With GGA-PBE, we obtain for cubic Al₂V₃B (P4₁32) a magnetic moment of 0.00 μB/atom.